Computed values

MgCN2 in P6_3/mmc by DFT-HSE06 => calculated smallest direct gap 5.394 eV
MgBa2F6 in I4/mmm, +0.75% (001) biaxial strain by B1WC => calculated smallest direct gap 8.703 eV
PbHg2TeSSe in P21 by DFT-HSE06 => calculated smallest direct gap 1.984 eV
MgBeGe2As4 in I-4, on the lattice of MgBeSi2As4 by DFT-HSE06 => calculated smallest direct gap 1.652 eV
orthorhombic Sb2Se3 in Pnma, uniaxial strain ε = -1% along [001] by EV93 => calculated smallest direct gap 1.132 eV [experiment: unstrained Sb2Se3 (Pnma): smallest direct gap 1.22 eV]
ZrRb2Cl6 in P-3m1 by DFT-r2SCAN => calculated smallest direct gap 3.978 eV
P4O2S2TeSe in Cm by HSE06+D3(BJ) => calculated smallest direct gap 1.388 eV, hole mass (harmonic mean over directions) 0.360 m_e
Cd4HgSTe4 in R3m, +1.6% biaxial (0001) strain at constant perpendicular cell length by DFT-HSE06 => calculated smallest direct gap 0.707 eV, energy relative to the unstrained cell 5.005 meV/atom, mean in-plane stress, positive in tension 1.456 GPa
GaSb2O4Br in P4/mmm, fixed InSb2O4Br cell by DFT-HSE06 => calculated smallest direct gap 2.473 eV, median energy of the optical transitions 6.757 eV
Sn3CdPb2Se6 in C2/m by r2SCAN0 => calculated smallest direct gap 1.507 eV
GaAl2BN4 in I-42m by vdW-DF2 => calculated smallest direct gap 3.314 eV
Sr4AsBiO in I4mm by HISS => calculated smallest direct gap 1.997 eV
Rb2SF4Cl2 in I4/m by HSE03 => calculated smallest direct gap 2.867 eV
ordered BCl1.5I1.5 in Pm, at 1.5 GPa by GW (G0W0 from HSE06) => calculated smallest direct gap 5.528 eV
YGaN2 in P2/m, on the lattice of ScGaN2 by vdW-DF-cx => calculated smallest direct gap 0.969 eV
In4ZnSb4S in R3m by HISS => calculated smallest direct gap 0.600 eV, hole mass (harmonic mean over directions) 0.118 m_e
CdPb7Te8 in Pmmm by TASK => calculated smallest direct gap 1.592 eV
Mg3ZnS3Te in Pm by HISS => calculated smallest direct gap 3.342 eV, hole mass (harmonic mean over directions) 0.403 m_e
SrCa4CdSe6 in C2/m by r2SCAN+SOC => calculated smallest direct gap 2.395 eV
Au2GeS3 in Cmc2_1 by DFT-HSE06 => calculated smallest direct gap 2.306 eV
scheelite-type WBaO4 in I4_1/a, -3% biaxial (001) strain at constant perpendicular cell length by evGW0@r2SCAN => calculated smallest direct gap 7.487 eV
Zn4SnTe2Se3 in Cm by PBEsol+D3 => calculated smallest direct gap 1.352 eV
Hf2GeN4 in I-42d, +2.4% uniaxial strain along [001] by DD-RSH-CAM => calculated smallest direct gap 3.222 eV
Mg2NCl in P6_3/mmc by GW (G0W0 from PBE) => calculated smallest direct gap 3.812 eV